Ga₃Pt₂SnSr₂ in No. 8 was studied in r²SCAN, where its Sn 5s orbital occupancy per atom equals 1.5, its centre of gravity of the occupied Sn 5s states with respect to the Fermi energy equals -7.45 eV, its Sn 5p orbital occupancy per atom equals 2.9 and its centre of gravity of the occupied Sn 5p states with respect to the Fermi energy equals -2.96 eV.
FeH₅Zr₂ in No. 130 was studied in r²SCAN, where its Zr 4d orbital occupancy per atom equals 3.2, its centre of gravity of the occupied Zr 4d states with respect to the Fermi energy equals -3.20 eV, its Fe 3d orbital occupancy per atom equals 6.9, its centre of gravity of the occupied Fe 3d states with respect to the Fermi energy equals -2.02 eV, its H 1s orbital occupancy per atom equals 1.1 and its centre of gravity of the occupied H 1s states with respect to the Fermi energy equals -6.48 eV.
MgPRu in No. 189 was studied in r²SCAN, where its Ru 4d orbital occupancy per atom equals 7.6, its centre of gravity of the occupied Ru 4d states with respect to the Fermi energy equals -2.62 eV, its P 3p orbital occupancy per atom equals 4.0 and its centre of gravity of the occupied P 3p states with respect to the Fermi energy equals -4.58 eV.
ordered Ta₀.₅Nb₀.₅Ga in No. 26 was studied in r²SCAN, where its Ga 4p orbital occupancy per atom equals 2.3 and its centre of gravity of the occupied Ga 4p states with respect to the Fermi energy equals -3.65 eV.
Within r²SCAN, Sr2Ag2Zn15 in R-3m is found to have an Ag 4d orbital occupancy per atom of 9.9, a centre of gravity of the occupied Ag 4d states with respect to the Fermi energy of -5.28 eV, a Zn 3d orbital occupancy per atom of 10 and a centre of gravity of the occupied Zn 3d states with respect to the Fermi energy of -7.63 eV.
Within r²SCAN, Mn2FeAlC in P4/mmm is found to have a Mn 3d orbital occupancy per atom of 5.6, a centre of gravity of the occupied Mn 3d states with respect to the Fermi energy of -2.95 eV, a Fe 3d orbital occupancy per atom of 6.6, a centre of gravity of the occupied Fe 3d states with respect to the Fermi energy of -2.84 eV, an Al 3p orbital occupancy per atom of 2.6 and a centre of gravity of the occupied Al 3p states with respect to the Fermi energy of -3.53 eV.
Within r²SCAN+rVV10, C4H7CuNO5 in P21/c is found to have a N 2p orbital occupancy per atom of 3.6, a normalized first moment of the occupied N 2p projected density of states about the VBM of -5.57 eV, a H 1s orbital occupancy per atom of 0.5, a normalized first moment of the occupied H 1s projected density of states about the VBM of -6.18 eV, a Cu 3d orbital occupancy per atom of 9.3 and a normalized first moment of the occupied Cu 3d projected density of states about the VBM of -1.97 eV.
CoGa₃La₃Sn₂ in No. 189 was studied in r²SCAN, where its Sn 5p orbital occupancy per atom equals 2.7 and its centre of gravity of the occupied Sn 5p states with respect to the Fermi energy equals -1.92 eV.
Within r²SCAN+U+rVV10, CsAgCoCl4 in P21/m is found to have a Cl 3p orbital occupancy per atom of 5.6 and a normalized first moment of the occupied Cl 3p projected density of states about the VBM of -2.36 eV.
Within r²SCAN, Ge₂K₃NaZn₂ in No. 6 is found to have a K 3p orbital occupancy per atom of 6.0, a normalized first moment of the occupied K 3p projected density of states about the VBM of -15.21 eV, a Zn 3d orbital occupancy per atom of 10, a normalized first moment of the occupied Zn 3d projected density of states about the VBM of -7.19 eV, a Ge 4s orbital occupancy per atom of 1.7 and a normalized first moment of the occupied Ge 4s projected density of states about the VBM of -7.65 eV.
Ba2BeSb2 in Ibam was studied in r²SCAN+rVV10, where its Ba 5p orbital occupancy per atom equals 6.0, its normalized first moment of the occupied Ba 5p projected density of states about the VBM equals -13.65 eV, its Sb 5s orbital occupancy per atom equals 1.6, its normalized first moment of the occupied Sb 5s projected density of states about the VBM equals -8.60 eV, its Sb 5p orbital occupancy per atom equals 4.4 and its normalized first moment of the occupied Sb 5p projected density of states about the VBM equals -1.72 eV.
Within r²SCAN, Ga₃RuY₂ in No. 166 is found to have an Y 4d orbital occupancy per atom of 2.1, a centre of gravity of the occupied Y 4d states with respect to the Fermi energy of -2.31 eV, a Ru 4d orbital occupancy per atom of 7.4, a centre of gravity of the occupied Ru 4d states with respect to the Fermi energy of -2.10 eV, a Ga 4s orbital occupancy per atom of 1.0 and a centre of gravity of the occupied Ga 4s states with respect to the Fermi energy of -6.89 eV.
Within r²SCAN, Ca(OH)F in Pmn21 is found to have an O 2p orbital occupancy per atom of 5.2, a normalized first moment of the occupied O 2p projected density of states about the VBM of -1.23 eV, a H 1s orbital occupancy per atom of 0.3, a normalized first moment of the occupied H 1s projected density of states about the VBM of -4.26 eV, a F 2p orbital occupancy per atom of 5.8 and a normalized first moment of the occupied F 2p projected density of states about the VBM of -2.65 eV.
La₄PtSn₈ in No. 25 was studied in r²SCAN, where its La 5d orbital occupancy per atom equals 2.2, its centre of gravity of the occupied La 5d states with respect to the Fermi energy equals -1.95 eV, its La 4f orbital occupancy per atom equals 0.1, its centre of gravity of the occupied La 4f states with respect to the Fermi energy equals -1.34 eV, its Pt 5d orbital occupancy per atom equals 9.0 and its centre of gravity of the occupied Pt 5d states with respect to the Fermi energy equals -3.65 eV.
InLa₂OSr in No. 123 was studied in r²SCAN+rVV10, where its La 5d orbital occupancy per atom equals 2.1, its centre of gravity of the occupied La 5d states with respect to the Fermi energy equals -1.88 eV, its La 4f orbital occupancy per atom equals 0.1, its centre of gravity of the occupied La 4f states with respect to the Fermi energy equals -2.54 eV, its In 5s orbital occupancy per atom equals 1.3 and its centre of gravity of the occupied In 5s states with respect to the Fermi energy equals -5.29 eV.
Within r²SCAN, Ge₂Li₄MgS₇ in No. 9 is found to have a Ge 4s orbital occupancy per atom of 1.2, a normalized first moment of the occupied Ge 4s projected density of states about the VBM of -9.51 eV, a Ge 4p orbital occupancy per atom of 2.2, a S 3p orbital occupancy per atom of 4.9 and a normalized first moment of the occupied S 3p projected density of states about the VBM of -1.64 eV.
Within r²SCAN, Hf₆PdSn₂ in No. 189 is found to have a Hf 5d orbital occupancy per atom of 3.0, a centre of gravity of the occupied Hf 5d states with respect to the Fermi energy of -1.78 eV, a Pd 4d orbital occupancy per atom of 9.0, a centre of gravity of the occupied Pd 4d states with respect to the Fermi energy of -4.52 eV, a Sn 5s orbital occupancy per atom of 1.3 and a centre of gravity of the occupied Sn 5s states with respect to the Fermi energy of -8.14 eV.
At₂H₁₂Sr₇ in No. 174 was studied in r²SCAN, where its H 1s orbital occupancy per atom equals 1.7, its normalized first moment of the occupied H 1s projected density of states about the VBM equals -1.29 eV, its At 6p orbital occupancy per atom equals 5.7 and its normalized first moment of the occupied At 6p projected density of states about the VBM equals -2.09 eV.
HfCo6As4 in P-6m2 was studied in r²SCAN, where its Hf 5d orbital occupancy per atom equals 3.1, its centre of gravity of the occupied Hf 5d states with respect to the Fermi energy equals -3.70 eV, its Co 3d orbital occupancy per atom equals 7.9, its centre of gravity of the occupied Co 3d states with respect to the Fermi energy equals -2.30 eV, its As 4s orbital occupancy per atom equals 1.6 and its centre of gravity of the occupied As 4s states with respect to the Fermi energy equals -12.88 eV.
Within r²SCAN+rVV10, C₅H₁₁NO₂S in No. 4 is found to have a C 2p orbital occupancy per atom of 2.8, a normalized first moment of the occupied C 2p projected density of states about the VBM of -5.51 eV, a H 1s orbital occupancy per atom of 0.6, a normalized first moment of the occupied H 1s projected density of states about the VBM of -6.06 eV, an O 2p orbital occupancy per atom of 4.7 and a normalized first moment of the occupied O 2p projected density of states about the VBM of -3.29 eV.
C₂SnTi₄Zn in No. 187 was studied in r²SCAN, where its Sn 5p orbital occupancy per atom equals 2.9, its C 2p orbital occupancy per atom equals 3.4 and its centre of gravity of the occupied C 2p states with respect to the Fermi energy equals -3.50 eV.
Within r²SCAN, BaMg6 in Pnma is found to have a Ba 5p orbital occupancy per atom of 6.0 and a centre of gravity of the occupied Ba 5p states with respect to the Fermi energy of -13.96 eV.
Within r²SCAN, LaNi₂Zn in No. 166 is found to have a La 5d orbital occupancy per atom of 2.5, a centre of gravity of the occupied La 5d states with respect to the Fermi energy of -2.41 eV, a La 4f orbital occupancy per atom of 0.2, a centre of gravity of the occupied La 4f states with respect to the Fermi energy of -1.81 eV, a Ni 3d orbital occupancy per atom of 8.9 and a centre of gravity of the occupied Ni 3d states with respect to the Fermi energy of -1.84 eV.
Te₆V₂Zr in No. 12 was studied in r²SCAN+rVV10, where its Zr 4d orbital occupancy per atom equals 3.0, its V 3d orbital occupancy per atom equals 3.8, its centre of gravity of the occupied V 3d states with respect to the Fermi energy equals -1.53 eV, its Te 5s orbital occupancy per atom equals 1.8, its centre of gravity of the occupied Te 5s states with respect to the Fermi energy equals -10.94 eV and its Te 5p orbital occupancy per atom equals 4.3.
Within r²SCAN+rVV10, Cu₃InTe₄ in No. 115 is found to have a Cu 3d orbital occupancy per atom of 9.7, a centre of gravity of the occupied Cu 3d states with respect to the Fermi energy of -2.56 eV, an In 5s orbital occupancy per atom of 1.2, a centre of gravity of the occupied In 5s states with respect to the Fermi energy of -6.30 eV, an In 5p orbital occupancy per atom of 1.7 and a Te 5s orbital occupancy per atom of 1.8.
Within r²SCAN, Co₃Ga₄Y₂ in No. 69 is found to have a Ga 4p orbital occupancy per atom of 2.3 and a centre of gravity of the occupied Ga 4p states with respect to the Fermi energy of -3.25 eV.
CaGeO₅Pd in No. 15 was studied in r²SCAN, where its O 2p orbital occupancy per atom equals 5.0 and its normalized first moment of the occupied O 2p projected density of states about the VBM equals -3.73 eV.
C₄Ca₂Ni in No. 72 was studied in r²SCAN, where its Ni 3d orbital occupancy per atom equals 8.8, its normalized first moment of the occupied Ni 3d projected density of states about the VBM equals -2.06 eV, its C 2p orbital occupancy per atom equals 3.4 and its normalized first moment of the occupied C 2p projected density of states about the VBM equals -4.80 eV.
Within r²SCAN, Ba₂Ga₄InPd₃ in No. 115 is found to have a Ba 5p orbital occupancy per atom of 5.9, a centre of gravity of the occupied Ba 5p states with respect to the Fermi energy of -13.40 eV, a Pd 4d orbital occupancy per atom of 9.4, a centre of gravity of the occupied Pd 4d states with respect to the Fermi energy of -3.09 eV, an In 5s orbital occupancy per atom of 1.1 and a centre of gravity of the occupied In 5s states with respect to the Fermi energy of -5.93 eV.
RbBiS2 in R-3m was studied in r²SCAN+rVV10, where its Rb 4p orbital occupancy per atom equals 6.0, its normalized first moment of the occupied Rb 4p projected density of states about the VBM equals -10.35 eV, its Bi 6s orbital occupancy per atom equals 2.0, its normalized first moment of the occupied Bi 6s projected density of states about the VBM equals -9.44 eV, its Bi 6p orbital occupancy per atom equals 2.1 and its S 3p orbital occupancy per atom equals 4.9.
Sr2MgPd3As4 in P-4m2 was studied in r²SCAN, where its Pd 4d orbital occupancy per atom equals 9.3, its centre of gravity of the occupied Pd 4d states with respect to the Fermi energy equals -3.36 eV, its As 4s orbital occupancy per atom equals 1.7, its centre of gravity of the occupied As 4s states with respect to the Fermi energy equals -11.18 eV, its As 4p orbital occupancy per atom equals 4.0 and its centre of gravity of the occupied As 4p states with respect to the Fermi energy equals -3.32 eV.
Y3RhAl3Sn2 in P-62m was studied in r²SCAN, where its Sn 5s orbital occupancy per atom equals 1.2, its centre of gravity of the occupied Sn 5s states with respect to the Fermi energy equals -8.19 eV, its Sn 5p orbital occupancy per atom equals 3.0 and its centre of gravity of the occupied Sn 5p states with respect to the Fermi energy equals -2.90 eV.